1. Nb3VS10 [Pm, monoclinic]: DFT-r2SCAN (remark: doubtful: it includes the strain energy of another functional's geometry) ΔE_mix vs. P21/m V2S5 and P21/m Nb2S5 12.92 meV/atom